Calculated properties

LC-ωPBE-D3(BJ)/SMD//B3LYP-D4 predicts that Si(NH2)3–NHSi(CH3)3 + H2O (aqueous Si–N cleavage assisted by H3PO4, SiCN cluster model) (associative attack at 1 molar etchant, with 3 more water molecules included explicitly) (remark: this method missed its lab check; in ωB97M-V/SMD it lies below a neighboring minimum, so is no barrier from that side) has a ΔG(TS3, H transfer) vs. separated reactants at 25 °C of -67.9 kJ/mol.